DFT results

Si replacing Al at the coincidence interface of RhAl(110) with O-terminated α-quartz SiO₂(0001) (substituting for Al 1.0 Å from the interface plane, one solute atom per 1.25 nm², matched at 10:6 surface cells, rotated by 0°, SiO2 strained by 0.9% and -1.1%) was studied in r²SCAN (remark: not checked against measurements; an idealized interface, with no sites tried inside the SiO2; the partner has distorted), where its E_seg vs. substitutional solute in bulk RhAl (E_seg < 0: segregation favored) equals -0.82 eV.

Within RPBE, copper atom replacing rhodium at the Σ3 [11̄0](111) symmetric tilt grain boundary in RhAl of CsCl type (one solute atom per 0.61 nm²) (remark: not checked against measurements; the solute relaxes over 1 Å off that site) is found to have a solute segregation energy to the energetically preferred site from a substitutional site in bulk RhAl (negative if bound) of -0.50 eV.